Calculated properties

SrRh2SiGe [P4/nmm] by MS1 => calculated band gap 0.00 eV
PbBiPO6 [P312] by SevenNet-0 (machine-learned potential) => elastic constant C44 34.59 GPa, Poisson's ratio (Hill average) 0.347, longitudinal speed of sound in a polycrystal 4.684 km/s, transverse speed of sound in a polycrystal 2.266 km/s, elastic Debye temperature 313.8 K
CsRbF4 [I4_1/amd] by HSE06 (remark: doubtful) => mean electron mass 3.77 electron masses
CsRbNaAs [P6_3mc], at p = 4 GPa by r²SCAN+D3(BJ)-ATM (remark: doubtful) => hole mass (harmonic mean over directions) 3.820 m_e